Calculated properties

When Zn2HgIn3P3S3 [Cm] is calculated with Hartree-Fock (remark: doubtful: it includes the strain energy of another functional's geometry), the formation energy referenced to the R3m phases of HgInPS and ZnInPS is -3.179 meV per atom.